With PET-MAD-S 1.6 (machine-learned potential), we obtain for a tantalum atom occupying a zirconium lattice site (Ta<sub>Zr</sub>) in zirconium platinum silicide (ZrPt<sub>3</sub>Si<sub>4</sub>) [Pm] ((001) biaxial strain ε<sub>∥</sub> = -3% (ordered-cell indexing), 1 of 4 sublattice sites) a substitution energy of 0.36 eV.
Calculations on the (100) surface of indium aluminum arsenide (InAl<sub>3</sub>As<sub>4</sub>) [I4/mmm] (5.4 Å thin film) with DFT (PBEsol) yield a surface energy of 0.40 J/m².
Calculations on a two-dimensional crystal of monoclinic In4 S2 Se1 Te1 [Pm] (2L) with DFT-LDA (remark: doubtful) yield a hole mass (harmonic mean over directions) of 2.743 m_e.
With SevenNet-0+D3(BJ) (machine-learned potential), we obtain for a neutral Bi vacancy in rhombohedral BiAlO3 [R3c] (40-atom cell, from the pure elements) a defect formation energy of 5.45 eV.
Calculations on a 2D sheet of tungsten molybdenum telluride (WMoTe<sub>4</sub>) [Pmmn] (2 monolayers) with rev-vdW-DF2 yield a theoretical band gap of 0.96 eV.
With DFT (PBE), we obtain for a (111) film of CoSi2 (about 9 Å thick, with Cu for the outermost Si) a work function of 4.25 eV.
Calculations on the (001) surface of titanium iridium silicide (TiIrSi<sub>2</sub>) [P2<sub>1</sub>/m] (18.1 Å thin film) with r2SCAN+rVV10 (remark: doubtful: it includes the strain energy of another functional's geometry) yield a surface energy of 2.15 J/m².
Calculations on Si2SnGe [Pm] with DFT (PBE) yield a mean distance from Ge to its 4 nearest neighbours of 2.520 Å and a mean distance from Sn to its 4 nearest neighbours of 2.626 Å.